YSc2B6 (space group P6/mmm), partner: Mg(0001), face: (1 1 0) by DFT (r2SCAN) → work of adhesion to Mg(0001) by r2SCAN 1.82 J/m², wetting ratio with Mg(0001) by r2SCAN 1.49, energy of the interface with Mg(0001) by r2SCAN 1.46 J/m²